compound & space group & functional & formation energy [eV per atom] \\
\hline
orthorhombic InScTe$_{3}$ & Cmc2$_{1}$, orthorhombic & rev-vdW-DF2 & -0.70 \\